At the DFT-PBEsol level, Ni₄CaS₆O₂ [No. 166] (remark: doubtful: the cell and its end members may not have kept one structure) shows an E_mix (ref. CaNi₄O₈ and CaNi₄S₈, both R3̄m) of 129.3 meV per atom.

At the DFT-PBEsol level, Ir₂NiMn₃Hf₆ [No. 71] shows an E_mix (ref. Hf₂MnIr and Hf₂MnNi, both Fm3̄m) of 11.89 meV per atom, a polycrystalline Poisson's ratio ν (Hill average) of 0.321, a polycrystalline P-wave velocity of 4.524 km/s, a transverse acoustic velocity v_T in polycrystalline form of 2.325 km/s and a Debye temperature from elastic constants of 308.6 K.

At the DFT (LDA) level, SnAg₂BeTe₄ [No. 121] (remark: doubtful: it includes the strain energy of another functional's geometry) shows a formation energy from the elements of -0.08 eV per atom.

According to DFT-PBEsol, TaRbSCl₄ [No. 5] (biaxial ε_∥ = -1%, (010) plane) has a length of lattice vector a of 11.49 Å, a b-axis lattice constant of 5.148 Å, a c of 6.957 Å, a D_calc of 3.827 g/cm^3, an average nearest-neighbor distance ⟨d_NN⟩ of 2.455 Å and a d_min(Cl–first shell) of 2.356 Å.